Calculated properties

Calculations on TiFeGe [P-62m] with r²SCAN yield a Ti 3d PDOS per atom integrated over occupied states of 3.0, a Ti 3d-band center vs. EF (occupied states) of -1.90 eV, a Fe 3d PDOS per atom integrated over occupied states of 6.8, a Fe 3d-band center vs. EF (occupied states) of -2.34 eV, a Ge 4s PDOS per atom integrated over occupied states of 1.4 and a Ge 4s-band center vs. EF (occupied states) of -9.59 eV.
With r2SCAN+rVV10, we obtain for C14H12BrClN2O4 [P21] a V/N of 10.7 A^3/atom.